Simulation summary

Sr3CaBr6Cl2 (C2/m) by r2SCAN+rVV10 => closest Ca–Br contact distance 2.88 Å, closest Sr–Cl contact distance 2.90 Å
KTl2VF6 (P21/c) by r2SCAN+U => closest V–F contact distance 1.93 Å, closest K–F contact distance 2.56 Å, closest Tl–F contact distance 2.71 Å
Sc8CN3S4 (R-3m) by r2SCAN => closest Sc–C contact distance 2.29 Å, closest Sc–N contact distance 2.29 Å, closest Sc–S contact distance 2.60 Å
RbBaAsSe4 (P21/m) by r2SCAN+rVV10 => closest As–Se contact distance 2.30 Å, closest Ba–Se contact distance 3.25 Å, closest Rb–Se contact distance 3.50 Å
RbCoPuS3 (Cmcm) by r2SCAN => closest Co–S contact distance 2.26 Å, closest Pu–S contact distance 2.72 Å, closest Rb–S contact distance 3.34 Å
ordered Sr0.5Ca0.5Po (R-3m) by r2SCAN+rVV10 => closest Ca–Po contact distance 3.27 Å, closest Sr–Po contact distance 3.39 Å
K2U3O8(TeO3)2 (P-1) by r2SCAN => closest U–O contact distance 1.81 Å, closest Te–O contact distance 1.87 Å, closest K–O contact distance 2.78 Å
MnFe2Sb2(PO4)6 (R-3) by r2SCAN+U => closest P–O contact distance 1.50 Å, closest Fe–O contact distance 1.94 Å, closest Sb–O contact distance 1.95 Å, closest Mn–O contact distance 2.31 Å